First-principles data

| Compound | System | Functional | Remark | Energy relative to the ferromagnetic start [meV per Fe atom] |
|---|---|---|---|---|
| spinel FeIn2S4 | non-spin-polarized | PBE | doubtful: it includes the strain energy of another functional's geometry | 1068 |